Calculated properties

At the GGA-PBEsol level, randomly placed V atoms on Al sites in cubic NiAl (space group Pm-3m) (6% of Al sites or 2.8 defects per 100 total sites, initial magnetic moments parallel) shows a typical dNN(V–V) of 4.49 angstrom, a typical shortest V–Al distance for each V atom of 2.86 angstrom, a typical shortest V–Ni distance for each V atom of 2.44 angstrom, a typical dNN(Al–Al) of 2.85 angstrom, a typical shortest Al–Ni distance for each Al atom of 2.47 angstrom and a typical dNN(Ni–Ni) of 2.85 angstrom.